Simulation summary

crystal	space group	functional	result
Cs3Ca2NpS6	C2/m	r2SCAN+rVV10	volume 29.1 Å³ per atom
Hf3IrAu2Al3	P-62m	r²SCAN	elastic constant (C11) 245 GPa; elastic constant (C12) 106 GPa; elastic constant (C13) 128 GPa; elastic constant (C33) 248 GPa; elastic constant (C44) 105 GPa
LuCuS2	P3m1	r2SCAN shifted to the HSE06 gap	refractive index at long wavelengths 2.66; electronic permittivity 7.07; refractive index at 589 nm 2.87; birefringence at long wavelengths 0.003; birefringence at 589 nm 0.001; onset of direct absorption at 1 per μm 3.16 eV
La8SnBi5	I-4	r2SCAN+rVV10	computed band gap with spin-orbit coupling 0.00 eV
Pd6BP	R-3	r²SCAN	computed band gap 0.00 eV
rock-salt sodium hydride	-	r²SCAN	electron density of states mass 1.5 m_e; effective density of conduction states at 300 K 4.8e+19 per cm³; hole mass 1.6 m_e; hole density of states mass 6.5 m_e; effective density of valence states at 300 K 4.1e+20 per cm³
Pd5SnTe	P4/mmm	r²SCAN	absorption of a small sphere in water (400 to 700 nm) 22 μm²/μm³; absorption of a small sphere in water (700 to 1350 nm) 5.5 μm²/μm³
Zr2GaSn	P2_1/m	r²SCAN	elastic constant (C11) 224 GPa; elastic constant (C12) 57.3 GPa; elastic constant (C13) 77.7 GPa; elastic constant (C22) 197 GPa; elastic constant (C23) 86.2 GPa; elastic constant (C33) 160 GPa